| crystal | space group | system | functional | remark | result |
|---|---|---|---|---|---|
| hydroxylated monoclinic HfO2(-111), with 2.3 terminal OH and 2.3 bridging OH per nm² | - | reaction O-H* + AlMe2Cl → O-AlMeCl* + CH4 (first ligand exchange), 1.31 nm² supercell | r2SCAN+rVV10 | - | length of the new Al-O bond in the product 1.82 Å |
| Ir(acac)(CO)2 adsorbed on Ir(111) precovered with 3.7 NH per nm² | - | 1.61 nm² cell, acac: acetylacetonate | r2SCAN+rVV10//rev-vdW-DF2 | the same calculation in rev-vdW-DF2 missed its lab check on clean surfaces; the layer rearranges into a higher form than its reference, and a lower one may exist; the search may have missed a lower arrangement of the layer | adsorption energy (negative if bound) -3.10 eV; change in adsorption energy from the clean surface (positive if weaker) 0.46 eV |
| thermal ALD of RuSi on Ru/Si-terminated CsCl-type RuSi(110) from [RuCl2(CO)3]2, then SiHCl3, then H2 | - | doses: 10 Pa for 2 s then 100 Pa for 10 s then 100 Pa for 10 s, with 5 s purges | a mean-field microkinetic model on optB88-vdW//rev-vdW-DF2 (worse than guessing on published processes) | this model missed its lab check; growth from the precursor alone may be false; the model has no sink for the precursor's carbon, so any that stays limits growth; some by-products' volatility is assumed; self-limited growth; the amount may depend on the film's assumed reach | net Ru growth per cycle (300 °C) 16 atoms/nm²; net Si growth per cycle (300 °C) 18 atoms/nm² |
| clean Si(111)-2×2 with adatoms | - | reaction SiH4(g) → SiH3* + H* (dissociative adsorption; SiH3 goes to the Si rest atom and H to the Si adatom) at an adatom and the nearest rest atom (bare Si and bare Si), 1.54 nm² cell | HSE06-D3(BJ)//r2SCAN+rVV10 | not checked against measurements | adsorption energy before reaction (negative if bound) -0.37 eV; reaction energy (from the separated reactants to the product) -2.13 eV |
| non-crystalline In-Ga oxide of metal composition In:Ga = 1:1 | - | Ga atom (bonded to 4 O; 3.78 Å from the defect) at an O vacancy (charge 0; the missing O was bonded to 1 In and 2 Ga; nearest metals Ga at 1.5 Å, Ga at 1.6 Å, In at 2.3 Å, In at 3.5 Å and Ga at 3.6 Å) | r2SCAN meta-GGA | such values missed their lab check; a learned potential made the glass; includes a lasting rearrangement of the glass | quadrupole coupling C_Q of ⁷¹Ga 25.0 MHz; field-gradient asymmetry η 0.61 |
| hydroxylated SiO2(101) in the α-cristobalite phase with 4.9 single (Q³) silanol sites per nm² | - | reaction O-H* + MoCl5 → O-MoCl4* + HCl, 1.63 nm² supercell | r2SCAN+rVV10 | - | length of the new Mo-O bond in the product 1.79 Å |
| net reaction Mo(C6H6)2(gas) + 3 (CH3)3CNH2(gas) → Mo(solid) + 3 CH3CN(gas) + 9 C2H4(gas) | - | - | r2SCAN+rVV10//rev-vdW-DF2 | this method missed its lab check, putting depositions too far uphill | electronic reaction energy 10.23 eV; reaction free energy with each gas at 1 bar (200 °C) 2.71 eV; reaction free energy with each gas at 1 bar (300 °C) 1.32 eV; reaction free energy with each gas at 1 bar (400 °C) -0.06 eV |
| single Pd atom on suspended pristine single-layer 1H-MoS2, 2% biaxial tension applied | - | adsorbed state, 81-atom supercell of the sheet | HSE06+rVV10 on r2SCAN+rVV10 geometries | - | highest filled level relative to the vacuum (on the atom's side) -6.06 eV; lowest empty level relative to the vacuum (on the atom's side) -4.46 eV |
| Ru(C6H6)(a) → Ru(a) + C6H6(a) on the RuAl(100) surface terminated by Al | - | - | RPBE//rev-vdW-DF2 | this method puts whole depositions too far uphill | reaction energy (each species adsorbed separately) 1.22 eV |
| free-standing (01-11) film of 6 cation layers cut from hexagonal (P-3m1) La2O3 | - | Miller indices referred to a 3.9 × 3.9 × 6.1 Å cell, 2×1 surface cell, 3 H2O adsorbed per 55 Å² cell on each surface | PBEsol on r2SCAN+rVV10 geometries | not checked against measurements | energy relative to the bulk hexagonal (P-3m1) phase and free H2O at 0 K -101.7 meV per cation |
| gas-phase dipolar dissociation e⁻ + CoS → Co⁺ + S⁻ + e⁻ | - | - | B2GP-PLYP-D3(BJ)//ωB97X-D3(BJ) | not checked against measurements | thermochemical threshold energy at 0 K 8.50 eV |
| ordinary oxygen site in the vicinity of the interface of amorphous Al2O3 on amorphous In3GaZn2O8 | - | 3.2 Å into the amorphous Al2O3 from interface 1, total charge +1, reaction: O-H → H on another O, sought towards the channel's middle | r2SCAN + harmonic transition-state theory | one path at one site in one model; only H's modes are counted; no tunnelling; not checked against measurements | kinetic isotope effect on the forward rate, hydrogen over deuterium (at 125 °C) 3.9; kinetic isotope effect on the forward rate, hydrogen over deuterium (at 400 °C) 2.4 |
| gas-phase dissociation ZnMe2(NCMe) → ZnMe2 + MeCN | - | NCMe: acetonitrile | ωB97M-V//ωB97X-D3(BJ) | not checked against measurements | bond dissociation energy at 0 K 0.16 eV |
| TaH2F⁺ → TaH2⁺ + F (gas phase) | - | - | ωB97M-V//ωB97X-D3(BJ) | not checked against measurements | dissociation energy at 0 K 6.35 eV |
| bare TiN(100) surface | - | WCl5 adsorbed on a full inhibitor layer of acetylacetone (enol) (bound by Hacac → C5H7O2* + ½ H2; 3.4 per nm²), 1.78 nm² supercell | transition-state theory on r2SCAN+rVV10 | not checked against measurements; each molecule is taken to wait as the bound ion; the adsorbed precursor is ionized, so this holds only at about one per cell; with estimated vibrations | Arrhenius activation energy of molecular desorption (400 °C) 1.65 eV; log10 of the prefactor of molecular desorption in s⁻¹ (400 °C) 17.0; log10 of the rate constant of molecular desorption in s⁻¹ (250 °C) 1.1; log10 of the rate constant of molecular desorption in s⁻¹ (400 °C) 4.6; log10 of the rate constant of molecular desorption in s⁻¹ (550 °C) 6.9 |
| monoclinic zirconia | No. 14 | pair made of Al at the Zr position and a H interstitial defect (Al_Zr–H_i), charge 0, atom: O with 3 Zr at 2.06 to 2.13 Å, 2.9 Å from the defect | r2SCAN ΔSCF | such values missed their lab check | core-level O 1s binding-energy shift (relative to the same site in the perfect crystal) -0.57 eV; core-level O 1s binding-energy shift (relative to the mean over O's sites in the perfect crystal) -0.35 eV; initial-state part of the O 1s shift (relative to the same site in the perfect crystal) -0.59 eV; final-state (screening) part of the O 1s shift (relative to the same site in the perfect crystal) 0.02 eV |
| YAg2 | No. 139 | r2SCAN-optimized geometry | LAK + Boltzmann transport with a constant mean free path | the same calculation in r2SCAN missed its lab check | ordinary weak-field Hall coefficient at 295 K (negative if electron-like) (field along a) -2.44 ×10⁻¹⁰ m³/C; ordinary weak-field Hall coefficient at 295 K (negative if electron-like) (field along c) 3.26 ×10⁻¹⁰ m³/C; ordinary weak-field Hall coefficient at 295 K (negative if electron-like) (averaged over directions) -0.537 ×10⁻¹⁰ m³/C |
| Ru(0001), with a quarter layer of O in hcp hollows (2×2) | - | surface Ru atom (bonded to O and 9 Ru, and to O and Ru of the adsorbate; 1.0 Å below the adsorbate-free surface's top heavy atom; one of 2 alike) beside reacted RuO4 (split into O2Ru (on Ru) and 2 × O (on Ru)), coverage 0.99 per nm² | PBEsol ΔSCF on r2SCAN+rVV10 geometries | its lab check passed, but had no case like this; other products may be lower | core-level Ru 3d5/2 binding energy (from the Fermi level, calibrated to one measured line) 280.44 eV; core-level Ru 3d5/2 binding-energy shift (relative to the substrate's own line) 0.44 eV |
| amorphous-phase InGaZnO4 | - | O atom (bonded to 3 In at 2.05 to 2.12 Å), quenched structure 1, no defects | HSE06 on r2SCAN geometries | such values missed their lab check; a learned potential made the glass | quadrupole coupling C_Q of ¹⁷O 5.13 MHz |
| the gas-phase dissociative ionization e⁻ + Ga(OiPr)2 → Ga(OiPr) + OiPr⁺ (rearranged) + 2 e⁻ | - | - | ωB97M-V//ωB97X-D3(BJ) | not checked against measurements | thermochemical threshold energy at 0 K 7.07 eV |
| SiMe3(NHSiMe3) adsorbed on a free monolayer of MoS2, with one top S in 16 missing | - | molecularly adsorbed at 0.72 per nm² | HSE06-D3//r2SCAN+rVV10 | not checked against measurements | adsorption energy (negative if bound) -0.95 eV |
| *Al(N(CH3)2)2Cl → *Al(N(CH3)2)2 + *Cl on γ-TiAl(110) (Al-terminated) | - | - | rev-vdW-DF2 | - | Al-Cl distance in the transition state (breaking bond) 3.20 Å; magnitude of the transition state's imaginary frequency (rigid slab) 66 cm-1; net Bader charge on the adsorbate in the transition state -1.55 e; zero-point correction to the forward barrier -0.03 eV |
| copper | No. 225 | unsupported (100) film with a thickness of 0.89 nm, made, 5 ML thick | PBEsol on rescaled r2SCAN geometries | not checked against measurements | excess energy over the bulk crystal (0 K) 0.282 eV/atom; excess energy per nominal surface area (0 K) 1.78 J/m² |
| 180° DW on (110) in tetragonal PbTiO3 | - | out-of-plane-polarized, biaxial in-plane strain ε∥ = -1% | r2SCAN+rVV10 | not checked against measurements | calculated band gap (of a single domain, on the supercell's k-mesh) 2.06 eV; calculated band gap (with the walls, on the supercell's k-mesh) 2.08 eV; valence band edge relative to a single domain's -0.04 eV; conduction band edge relative to a single domain's -0.02 eV |
| clean W(110) | - | reaction HfCp2Me2 → Hf(C5H5)2Me* + Me* (HfCp2Me2 = bis(cyclopentadienyl)dimethylhafnium) at a full inhibitor layer of acetylacetone (enol) (bound by Hacac → C5H7O2* + ½ H2; 2.7 per nm²), less one molecule per cell,, 1.48 nm² supercell | optB88-vdW//r2SCAN+rVV10 | not checked against measurements | reaction energy (from the separated reactants to the adsorbed products) -0.74 eV |
| gas-phase dissociative ionization e⁻ + PMe2(OSiMe3) → PMe2 + OSiMe3⁺ (rearranged) + 2 e⁻ | - | - | B2GP-PLYP-D3(BJ)//ωB97X-D3(BJ) | not checked against measurements | thermochemical threshold energy at 0 K 10.21 eV |
| sublimation 1/3 Ga3(CH4N)3H6(s) → GaCH6N(g) (CH4N has SMILES C[NH-]) | - | molecular crystal, space group Pna21, 4 formula units per primitive cell | r2SCAN+rVV10//rev-vdW-DF2 | the same calculation in rev-vdW-DF2 missed its lab check on differences between like compounds | static sublimation energy (no vibrations) 150.8 kJ/mol; sublimation enthalpy at 298 K (estimated as the static energy minus 2RT) 145.9 kJ/mol |
| a-Si3N4 surface bearing 4.3 NH2 groups and 4.3 NH groups per nm² | - | reaction [C3H4F3S]* + MoCl5 → Cl* + [C3H4F3S]MoCl4 at a full inhibitor layer of CF3C2H4SH (bound by CF3C2H4SH + NH2* → C3H4SF3* + NH3; 3.4 per nm²), less one molecule per cell,, surface cell area 1.16 nm², p = 10 Pa | transition-state theory on r2SCAN+rVV10 | not checked against measurements; its edge-sharing tetrahedra may be unusually reactive; one patch of a glass that a learned potential made; the reference layer relaxed to a lower form; the slab has a lower form; with estimated vibrations | log10 of the net rate per site in s⁻¹, ignoring competing reactions (250 °C) -3.3; log10 of the net rate per site in s⁻¹, ignoring competing reactions (400 °C) -2.8; log10 of the net rate per site in s⁻¹, ignoring competing reactions (550 °C) -2.5 |
| boron nitride | No. 216 | Zr at the B position (ZrB) | DD-RSH-CAM | this method missed its lab check | highest stable charge 1 e; lowest stable charge 0.00 e |
| amorphous form of GaF3 | - | reaction Ga* + 3 F* → Ga vacancy + GaF3(g) at a top Ga atom (originally bonded to 5 F), 1.39 nm² surface cell | rev-vdW-DF2//r2SCAN+rVV10 | not checked against measurements; one site of one small amorphous model | desorption energy of the etch product 2.46 eV |
| corundum (alumina) | - | Nb at the Al position (NbAl) | DD-RSH-CAM | - | emission width at 300 K (electron capture at charge +2) 0.88 eV |
| Rh | Fm-3m | S trapped at a vacancy, vacancies in equilibrium, under 1 bar each of H2S and H2, if no compound forms | r2SCAN+rVV10 on rescaled r2SCAN geometries | not checked against measurements | log10 of the solubility in S atoms per host atom (100 °C) -15.0; log10 of the solubility in S atoms per host atom (400 °C) -8.8; log10 of the solubility in S atoms per host atom (800 °C) -5.8 |